Q: What does LAK on r2SCAN geometries give for an In atom (bonded to 5 O at 2.07 to 2.18 Å) in amorphous indium-gallium oxide (1:1 In:Ga) (defect-free, quenched sample 7) (remark: such values missed their lab check, which had only other elements; a learned potential made the glass)?
A: The ¹¹⁵In quadrupolar coupling constant C_Q is 214 MHz.